DFT results

| formula | method | remark | dissociation energy at 0 K [eV] |
|---|---|---|---|
| gas-phase dissociation SiMe2(tBu)⁺ → SiMe(tBu)⁺ + CH3 | ωB97M-V//ωB97X-D3(BJ) | not checked against measurements | 4.13 |